DFT results

With PBEsol, we obtain for triclinic Ni7Na4O16 (space group P-1) a magnetic moment per atom of 0.00 μB per atom.

Calculations on a (71-1)-oriented surface of monoclinic Hf3ScCaN5 (space group C2/m) with r²SCAN yield a work function of 1.78 eV.